Calculated properties

Ca6Cu3Al19Sn2 (space group P2) (dopants far apart) was studied in GGA-PBEsol, where its shortest Sn···Sn pair distance d_min equals 5.023 Å.